Simulation summary

crystal & symmetry & system & experimental value & method & remark & result \\
\hline
tetragonal ordered Zr₀.₇₅Ti₀.₂₅N & P4/mmm, #123 & point defect P(N) (next to 1 Ti and 5 Zr), 1 in 16 & - & PET-OMAD-S (machine-learned potential) & - & substitution energy 3.5 eV \\
CuPt-ordered In₀.₅Ga₀.₅Sb(112̄0) surface & - & 8.9 Å film & - & r²SCAN+D4 & doubtful: it includes the strain energy of another functional's geometry & surface energy 0.5 J/m² \\
rhombohedral InLuO₃(0001) surface & R3̄, #148 & 9.8 Å film & - & PBEsol & - & ionization potential 3.8 eV \\
beta-carborundum(110) surface & - & 9.3 Å film, hydrogen-capped & - & LDA & - & electron affinity 3.2 eV \\
rhombohedral ordered InSe₀.₅S₀.₅ & R3m, #160 & two-dimensional (2D) nanosheet, 4 layers & - & PET-MAD-S 1.6+D3(BJ) (machine-learned potential) & - & cleavage energy 0.3 J/m² \\
rhombohedral TiPbCl₆ & R3, #146 & two-dimensional (2D) nanosheet, 1 layer & - & rev-vdW-DF2 & doubtful & electron affinity 5.7 eV \\
cubic germanium(II) telluride(100) surface & - & 6.0 Å film & GeTe (R3m): electron affinity 4.2 eV (2e+20 carriers per cm³, from Al-Al2O3-GeTe junction, tunnelling) & LDA & - & electron affinity 3.7 eV \\
monoclinic Pb₃Se₂Te(010) surface & P2₁/m, #11 & 4.4 Å film & - & PET-MAD-S 1.6 (machine-learned potential) & - & surface energy 0.2 J/m² \\
rhombohedral diantimony tritelluride & R3̄m, #166 & two-dimensional (2D) nanosheet, 3 layers & - & PBE+D3(BJ) & - & cleavage energy 0.5 J/m² \\
orthorhombic ordered Mo₀.₇₅W₀.₂₅Si₂(010) surface & Immm, #71 & 7.8 Å film & - & PBE & doubtful: it includes the strain energy of another functional's geometry & surface energy 2.4 J/m² \\
willemite-II trisilicon tetranitride & - & point defect O(N), 12.5% O & - & r2SCAN & - & lattice constant a 6.476 Å; mean distance from the doped site to its 3 nearest neighbours 1.810 Å; change in volume per atom 1.587 % \\
Ca2SbBr & P-6m2 & (11-20) surface, 5.3 Å film & - & PBEsol & - & theoretical band gap 1.5 eV \\